First-principles data

r2SCAN+rVV10 predicts that the reaction N-H* + InMe3 → N-InMe2* + CH4 (first ligand exchange) on β-Si3N4(0001) with mixed NH2 (6.0 per nm²) and NH (6.0 per nm²) termination (1.50 nm² cell) has a net charge of the reacting N atom from Bader analysis of the transition state of -1.71 e, a net charge of the reacting H atom from Bader analysis of the transition state of 0.38 e, a net charge of the reacting In atom from Bader analysis of the transition state of 1.36 e and a net charge of the reacting C atom from Bader analysis of the transition state of -0.42 e.